Calculated properties

Within DFT (r2SCAN), the AuCu3-type YIn3 (211) surface (Pm-3m) is found to have a γ_surf of 0.83 J m-2.
Within r2SCAN with independent particles and HSE06's gap, where absorption reaches 1 per μm, Ca2TmNbO6 (Imm2) (gap: HSE06, wavelength: 193, thickness: 500) (remark: by direct transitions alone, 0.53 eV above the indirect gap) is found to have a photon energy at which the absorption coefficient reaches 1 μm⁻¹ of 5.11 eV.
Ba2PCl (R-3m) was studied in hybrid DFT (HSE06), where its calculated minimum direct band gap equals 1.90 eV.
Sc5As2 (C2/c) (non-spin-polarized) was studied in DFT (r2SCAN), where its cell volume per atom equals 21.4 A^3/atom.
AgIn3As2Te2 (P-4m2) was studied in r2SCANh, where its E_f equals -0.41 eV atom⁻¹.
Within phonons alone in r2SCAN, at 300 K, NiRhSn4 (P4/mmm) is found to have a r2SCAN electron mean free path at room temperature of 11.9 nm.
ordered CdSnAs1.5P0.5 (C2) was studied in r2SCAN+rVV10, where its phononic thermal conductivity κph parallel to the crystallographic a axis at room temperature from the BTE at the r2SCAN level equals 8.61 W/(m K), its κ_lat,b (300 K, BTE, r2SCAN) equals 8.38 W/(m K), its lattice contribution to the c-axis thermal conductivity at room temperature from Boltzmann transport theory at the r2SCAN level equals 7.95 W/(m K), its mean free path above which phonons carry half of the heat at room temperature (Boltzmann transport, r²SCAN) equals 246.3 nm, its directionally averaged lattice thermal conductivity κl at room temperature for a monoisotopic composition (Peierls–Boltzmann equation, r2SCAN) equals 8.44 W/(m K) and its four-phonon contribution to the total scattering rate of heat-carrying phonons at room temperature (BTE, r2SCAN) equals 19.0 %.
the RbAgHfTe3 (11-1) surface (P2_1/m) was studied in DFT (r2SCAN), where its γ_surf equals 0.28 J m-2.
Zr2Nb2C3 (C2/m) was studied in r2SCAN+rVV10, from the optical spectrum, where its conduction-electron plasma energy equals 3.82 eV.
Within DFT (r2SCAN), Ta2W (I4/mmm) (non-spin-polarized) is found to have a bulk modulus B of 236 GPa.
Within DD-RSH-CAM with spin-orbit coupling, Mg3CdSe4 (P-43m) is found to have a calculated DD-RSH-CAM minimum direct gap minus fundamental gap of 0.00 eV.
KGdS2 (R-3m) was studied in DFT (r2SCAN) (remark: without scattering by spins), where its phononic thermal conductivity κph parallel to the crystallographic a axis at room temperature from the BTE at the r2SCAN level equals 5.24 W/(m K), its κ_lat,b (300 K, BTE, r2SCAN) equals 5.24 W/(m K), its lattice contribution to the c-axis thermal conductivity at room temperature from Boltzmann transport theory at the r2SCAN level equals 2.35 W/(m K), its directionally averaged lattice thermal conductivity κl at room temperature for a monoisotopic composition (Peierls–Boltzmann equation, r2SCAN) equals 4.34 W/(m K) and its largest principal value of the r2SCAN BTE lattice thermal conductivity tensor at room temperature equals 5.24 W/(m K).
VTcAl (P-3m1) was studied in DFT (r2SCAN), where its magnetic moment equals 0.00 μB/atom.
Ca3BiI3 (Pm-3m) was studied in G0W0@r2SCAN, with spin-orbit coupling where it matters, at 300 K, where its G0W0 hole density-of-states effective mass equals 0.58 m_e.
Within DFT (r2SCAN), Ca5Sb2Te2 (C2/m) is found to have a cell volume per atom of 36.9 A^3/atom.
Within Boltzmann equation in r2SCAN, Al6Ge5 (R-3c) is found to have a fraction of the phonon thermal conductivity carried by interband tunneling at room temperature (r2SCAN BTE) of 4.26 %, an anisotropy factor κ_lat(max)/κ_lat(min) at room temperature from the BTE with the r2SCAN meta-GGA of 1.13, a worst-direction phonon thermal conductivity kph at room temperature (Boltzmann transport, r2SCAN) of 6.21 W/(m K), a r2SCAN average phonon linewidth-to-frequency ratio at room temperature of 1.9 % and a r2SCAN direction-averaged lattice thermal conductivity κL at room temperature of 6.48 W/(m K).